Computed values

[PW6B95-D3(BJ)//ωB97X-D3(BJ)] gas-phase oxidative addition IrCp(CO) + H2O → IrHCp(OH)(CO) (remark: the same calculation in ωB97M-V missed its lab check on activation energies; strong spin-orbit coupling is left out): activation enthalpy at 298 K relative to the separated reactants on the triplet surface = 122.7 kJ mol⁻¹
[PBE0-D3(BJ)//ωB97X-D3(BJ)] gas-phase protolysis Pt(CH3)2(cod) + HCl → Pt(CH3)(cod)Cl + CH4, cod: 1,5-cyclooctadiene (remark: the same calculation in ωB97M-V missed its lab check on activation energies): enthalpic barrier at 298 K from infinitely separated reactants along the singlet reaction path = 34.0 kJ mol⁻¹